compound, system, method, remark, result
rupture of the Si–O bond of Si(OSiH3)2(OH)-OSiH3 (a molecular model of SiO2) by F⁻-assisted water attack in aqueous medium, "3 added explicit waters, c(etchant) = 1 mol/L, along the associative path", ωB97M-V/SMD//B3LYP-D4, this method missed its lab check; the change with temperature is unreliable, largest free energy barrier at 80 °C measured from the reactants or any preceding minimum 83.7 kJ/mol; log10 of the reaction rate per bond in 1/s from the Eyring equation at 80 °C with 1 M etchant 0.5
amorphous SiO2 with 4.1 OH per nm², "reaction O-H* + HfCl4 → O-HfCl3* + HCl at a full inhibitor layer of bis(dimethylamino)dimethylsilane (bound by SiMe2(NMe2)2 + H* → SiC4H12N* + C2H7N; 2.1 per nm²), 1.45 nm² cell", HSE06-D3(BJ)//r²SCAN+rVV10, not checked against measurements; one patch of a glass that a learned potential made; the slab has a lower form; the top may be a constrained point on the way into the layer, "energy of the transition state with respect to the separated reactants -0.57 eV; inhibitor-induced shift in transition-state energy (inhibited minus uninhibited surface, each at its best site) 0.17 eV"